Computed values

compound  space group  case  method  strain normal to the (001) plane [%]
tetragonal Sr2ZrRuO6  #87  -4.5% biaxial strain in the (001) plane  DFT-r2SCAN  3.237
tetragonal Fe4RhCo3  #123  -1.2% biaxial strain in the (001) plane  DFT-PBEsol  1.645
D023 ZrAl3  #139  +4.5% biaxial strain in the (001) plane  DFT-r2SCAN  -2.028
tetragonal LaNbO4  #88  +1% biaxial strain in the (001) plane  DFT-PBE  -0.882